First-principles data

With DFT-r2SCAN, we obtain for Zn3Cu2La (P6/mmm, hexagonal) a ΔEf of -0.31 eV per atom. Calculations on KAgTe (P4/nmm) with DFT-HSE06 yield a ΔEf of -0.75 eV per atom. Calculations on ZnCd5Te2S2Se2 (Cm, monoclinic) with DFT-r2SCAN yield a ΔEf of -0.69 eV per atom. Calculations on Mo2V3 (I4/mmm, tetragonal) with DFT-PBEsol yield a ΔEf of -0.11 eV per atom.